First-principles data

Q: What does DFT-r2SCAN give for CaZn2TcN4 (Pmn21)?
A: The distance to the convex hull is 0.0 meV/atom, the cohesive energy of the solid is 4.23 eV per atom and the crystallographic density Dx is 5.08 g/cc.

Task: estimate the r2SCAN+rVV10 result for La2GaP (Cmcm).
Answer: Im ε_inter at ħω = 3 eV 9.0 and Im ε_inter at ħω = 5 eV 8.4